Q: What does PBE+D3(BJ) give for a (112̄0)-oriented ordered InAs₀.₇₅Sb₀.₂₅ surface in P3m1 (11.1 Å film)?
A: The EA is 4.0 eV.

Task: estimate the PBE+D3(BJ) result for a 2D form of ZnGeBr₆ in R3 (2 layers).
Answer: EA 5.5 eV